[HSE06] TlVS2O8 in #12: net magnetization = 0.17 μB/atom
[HSE06] Ta2MnPd9 in #139, +1.2% uniaxial strain along [100] (remark: not the ground state): net magnetization = 0.43 μB/atom
[TM] Ti3Se4 in C2/m (remark: doubtful): net magnetization = 0.07 μB/atom
[PBEsol] Cr3FeCo4 in #139, +1.5% biaxial strain in the (001) plane (remark: doubtful): net magnetization = 0.00 μB/atom
[HSE06] IrCo2GeSi2 in #38 (remark: doubtful: it relaxed to a cell whose proportions differ from the given one's by over 8%): net magnetization = 0.45 μB/atom
[HSEsol] Gd3Pt2AuIn3 in #189, on the lattice of La3Pt2AuIn3: net magnetization = 2.47 μB/atom
[WC] CoNi4Cu3 in #10, +2% biaxial strain in the (001) plane: net magnetization = 0.43 μB/atom
[r²SCAN+rVV10] Fe3As2O8 in #2, +1% biaxial strain in the (001) plane: net magnetization = 0.92 μB/atom
[AM05] VNiSi in P-62m (remark: not the ground state): net magnetization = 0.10 μB/atom
[LDA] Cr4Al2SiC in #187, at 6 GPa: net magnetization = 0.00 μB/atom
[r2SCAN] CsCrSO6 in P312, spins parallel: net magnetization = 0.11 μB/atom
[HSE06] Mn3AuN in #115, +3% biaxial strain in the (110) plane: net magnetization = 0.00 μB/atom